Simulation summary

crystal, symmetry, system, method, remark, result
W₀.₈₅Pt₀.₁₅Se₂, "P6₃/mmc, No. 194", statistically disordered mixed crystal, r²SCAN+rVV10, "The cell didn't keep the structure that is given, since its atoms moved up to 1.4 Å from their sites, so its values are those of a distorted form", mixing energy 46.0 meV/atom; interaction parameter 1.082 eV per shared site; density 8.89 g/cm³; volume above Vegard's law 3.0 %
Zn₀.₅Mn₀.₅V₂O₄, "I4₁/a, No. 88", statistically disordered mixed crystal, r²SCAN+U, -, mixing energy 1.6 meV/atom; interaction parameter 0.045 eV per shared site; density 4.94 g/cm³; volume above Vegard's law 0.1 %
V0.5Mg0.5B2, P6/mmm, random alloy, r²SCAN, -, mixing energy 21.9 meV/atom; interaction parameter 0.263 eV per shared site; density 3.87 g/cm³; volume above Vegard's law -1.8 %
HfO₁.₈₇₅Se₀.₁₂₅, "P2₁/c, No. 14", statistically disordered mixed crystal, r²SCAN, -, mixing energy 114.1 meV/atom; interaction parameter 2.921 eV per shared site; density 10 g/cm³; volume above Vegard's law -0.2 %
Ga₁.₅Al₀.₅O₃, "R3̄c, No. 167", statistically disordered mixed crystal, r²SCAN, -, mixing energy 8.1 meV/atom; interaction parameter 0.108 eV per shared site; density 5.90 g/cm³; volume above Vegard's law 0.1 %
Ge₀.₇₅Cd₀.₂₅Se, "Pnma, No. 62", statistically disordered mixed crystal, r²SCAN+rVV10, "The cell didn't keep the structure that is given, since its atoms moved up to 2.6 Å from their sites and it was strained by 11%, so its values are those of a distorted form", mixing energy 43.9 meV/atom; interaction parameter 0.469 eV per shared site; density 5.46 g/cm³; volume above Vegard's law 0.1 %
Sr₂Mg₀.₅Ca₀.₅WO₆, "I4/m, No. 87", statistically disordered mixed crystal, r²SCAN, "The cell didn't keep the structure that is given, since the atoms of one kind of site moved 0.32 Å together, so its values are those of a distorted form", mixing energy 8.4 meV/atom; interaction parameter 0.337 eV per shared site; density 6.16 g/cm³; volume above Vegard's law 0.4 %
ZrIr₀.₅Pd₀.₅Ge, "Pnma, No. 62", statistically disordered mixed crystal, r²SCAN, -, mixing energy 13.8 meV/atom; interaction parameter 0.166 eV per shared site; density 10.23 g/cm³; volume above Vegard's law -0.1 %
Ni₀.₇₅Ag₂.₂₅Pt, "Pm3̄m, No. 221", statistically disordered mixed crystal, r²SCAN, -, mixing energy 112.6 meV/atom; interaction parameter 0.801 eV per shared site; net spin moment 0.20 μB/atom; density 12.82 g/cm³; volume above Vegard's law 1.7 %
Al₀.₆₃₁Ga₀.₃₆₉P, "F4̄3m, No. 216", statistically disordered mixed crystal, r²SCAN, -, mixing energy 2.6 meV/atom; interaction parameter 0.023 eV per shared site; density 2.99 g/cm³; volume above Vegard's law 0.0 %
Y₀.₅Ca₀.₅Ge, "Cmcm, No. 63", statistically disordered mixed crystal, r²SCAN, -, mixing energy 31.6 meV/atom; interaction parameter 0.253 eV per shared site; density 4.84 g/cm³; volume above Vegard's law -0.6 %
Pb₀.₂₅Rh₀.₇₅O₂, "P4₂/mnm, No. 136", statistically disordered mixed crystal, r²SCAN, -, mixing energy 57.2 meV/atom; interaction parameter 0.916 eV per shared site; net spin moment 0.24 μB/atom; density 7.90 g/cm³; volume above Vegard's law 0.2 %
SrSi₀.₃₇₅Ge₀.₆₂₅O₃, "C2/c, No. 15", statistically disordered mixed crystal, r²SCAN, -, mixing energy 3.2 meV/atom; interaction parameter 0.068 eV per shared site; density 4.08 g/cm³; volume above Vegard's law 0.1 %
La0.25Y0.75NbO4, C2/c, random alloy, r²SCAN, -, mixing energy 8.0 meV/atom; interaction parameter 0.254 eV per shared site; density 5.62 g/cm³; volume above Vegard's law 0.0 %
Al₃RhC₃, "R3̄m, No. 166", statistically disordered mixed crystal, r²SCAN, "The cell didn't keep the structure that is given, since its atoms moved up to 1.4 Å from their sites, so its values are those of a distorted form; Its Rh was calculated without spin, though such an ion may have a moment. In our three tests the state with spin was the lower, so these values may be a wrong state's", mixing energy 175.2 meV/atom; interaction parameter 1.635 eV per shared site; density 4.45 g/cm³; volume above Vegard's law 0.9 %
In₁.₇₉₂Ga₀.₂₀₈O₃, "R3̄c, No. 167", statistically disordered mixed crystal, r²SCAN, -, mixing energy 15.9 meV/atom; interaction parameter 0.426 eV per shared site; density 7.17 g/cm³; volume above Vegard's law 0.2 %
BeTe₀.₉₂₃S₀.₀₇₇, "F4̄3m, No. 216", statistically disordered mixed crystal, r²SCAN, -, mixing energy 22.4 meV/atom; interaction parameter 0.631 eV per shared site; density 4.90 g/cm³; volume above Vegard's law 0.0 %
Cr0.75Mn0.25Au4, I4/m, random alloy, r²SCAN, -, mixing energy 4.5 meV/atom; interaction parameter 0.120 eV per shared site; density 16.35 g/cm³; volume above Vegard's law 0.1 %
Sn₀.₉₃₃Si₀.₀₆₇, "Fd3̄m, No. 227", statistically disordered mixed crystal, r²SCAN, -, mixing energy 30.0 meV/atom; interaction parameter 0.481 eV per shared site; density 5.48 g/cm³; volume above Vegard's law -0.1 %
CuAl0.375In0.625S2, I-42d, random alloy, r²SCAN, -, mixing energy 8.9 meV/atom; interaction parameter 0.152 eV per shared site; density 4.33 g/cm³; volume above Vegard's law 0.0 %
Si0.938Cr0.062Se2, P21/c, random alloy, r²SCAN+rVV10, -, mixing energy 4.4 meV/atom; interaction parameter 0.227 eV per shared site; net spin moment 0.04 μB/atom; density 3.83 g/cm³; volume above Vegard's law 0.1 %
Sn₀.₉₆₇C₀.₀₃₃, "Fd3̄m, No. 227", statistically disordered mixed crystal, r²SCAN, -, mixing energy 103.7 meV/atom; interaction parameter 3.219 eV per shared site; density 5.67 g/cm³; volume above Vegard's law -0.3 %
La₁.₅Gd₀.₅O₃, "Ia3̄, No. 206", statistically disordered mixed crystal, r²SCAN, -, mixing energy 9.5 meV/atom; interaction parameter 0.126 eV per shared site; net spin moment 0.00 μB/atom; density 6.28 g/cm³; volume above Vegard's law 0.0 %
Ca₀.₅Sr₃.₅IrO₆, "R3̄c, No. 167", statistically disordered mixed crystal, r²SCAN, -, mixing energy -3.4 meV/atom; interaction parameter -0.086 eV per shared site; net spin moment 0.09 μB/atom; density 6.38 g/cm³; volume above Vegard's law 0.1 %